Calculated properties

## trigonal TiNbW2Co8 [No. 156]
vdW-DF-cx results
remark: doubtful: it includes the strain energy of another functional's geometry
E_form: -0.2 eV atom⁻¹

## MgO [Fm-3m]
r²SCAN results
E_form: -3.0 eV atom⁻¹
expt.: formation enthalpy -143.84 kcal/mol (fcc, 298 K)